DFT results

Crystal; Space group; Case; Theory; Remark; Workfunction [eV]
(100) Ir4Rh4Ni surface; I4/mmm, tetragonal; t_film = 8.0 Å; LDA; -; 4.58
V7Cr; I4/mmm; (100) surface, 10.4 Å film; r2SCAN+rVV10; -; 4.98
(110) Mg3Sc4Hf surface; P4/mmm, tetragonal; t_film = 11.4 Å; r2SCAN+SOC; -; 3.44
TeO3; -; Cl incorporated on the O sublattice (Cl_O) in a sheet, on 1 of 24 sublattice sites; HSEsol; doubtful; 6.26
(001) NiAu surface; P4/nmm, tetragonal; t_film = 20.8 Å; optPBE-vdW; -; 5.17
(010) BaMgSi surface; Pnma, orthorhombic; t_film = 7.1 Å; PBEsol+D3; -; 2.63
(100) Pt2AuGa2 surface; P4/mbm, tetragonal; t_film = 14.8 Å; r2SCAN+D3(BJ)-ATM; -; 4.94
Mg3HfAu4; P4/mmm; (110) surface, 9.1 Å film; HSE06; -; 4.08
(001) CoVO4 surface; C2/m, monoclinic; t_film = 5.9 Å; PBEsol+U; -; 5.70
TiRu; -; slab model of the (110) surface, approximately 9 Å thick, with Fe on the outermost Ti sites; r2SCAN+rVV10; -; 4.64
(100) LaScPt2Zn surface; I-4m2, tetragonal; t_film = 8.1 Å; PBEsol; -; 3.49
MgAu6Zn5; Immm; (001) surface, 6.6 Å film; PBEsol; -; 4.72
(110) TiMnRuSn surface; F-43m, cubic; t_film = 4.3 Å; LDA; -; 4.38
(100) YbFe4Ge2 surface; P4_2/mnm, tetragonal; t_film = 3.5 Å; PBEsol; -; 4.38
CrNi2; I4/mmm; (001) surface, 5.3 Å film; r2SCAN+rVV10; -; 4.41
(100) SrIrBN surface; P4/nmm, tetragonal; t_film = 16.9 Å; r2SCAN; -; 3.64
MgCoGa2; -; slab model of the (010) surface, ~7 Å thick, indexed on the ordered crystal's axes, outermost Ga replaced by Sn; r2SCAN; -; 4.70
(10-11) LaC8 surface; P6/mmm, hexagonal; t_film = 6.3 Å; r2SCAN+D3(BJ); -; 1.81
Nb5W4Mo; P4/mmm; (110) surface, 6.8 Å film; r2SCAN; -; 4.69
(001) TiGe surface; Cmcm, orthorhombic; t_film = 16.5 Å; vdW-DF2; -; 3.93
(100) Fe3Al2B2 surface; Cmmm, orthorhombic; t_film = 4.3 Å; r2SCAN; doubtful; 4.31
TiNi2CuAl2; Amm2; (010) surface, 8.5 Å film; PBEsol; -; 4.53
(11-20) CoAgCu5 surface; R3m, rhombohedral; t_film = 3.9 Å; PBEsol; -; 4.50
(10-11) Mg2Sc2Pt3 surface; R-3m, rhombohedral; t_film = 11.6 Å; LDA; -; 2.63
YPtPdIn; -; slab model of the (110) surface, ca. 12 Å thick; PBEsol; -; 3.70
(11-20) Ba3Au surface; R-3m, rhombohedral; t_film = 13.8 Å; HSE06; -; 2.35
Mg3Pd; -; slab model of the (11-20) surface, approximately 12 Å thick, with Li on the outermost Mg sites; PBEsol; -; 3.29
CmPd3; Pm-3m; (111) surface, 7.1 Å film; PBEsol; not the ground state; 4.09
CeAl; -; slab model of the (110) surface, approximately 9 Å thick, with La on the outermost Ce sites; rVV10; -; 2.94
CoPTe; P21/c; (001) surface, 11.5 Å film; BLYP; -; 4.32
Ni8Sn2Sb; Immm; (001) surface, 10.9 Å film; LDA; -; 4.75
Ni2Se3; R-3c; (10-11) surface, 5.0 Å film; LDA; -; 5.41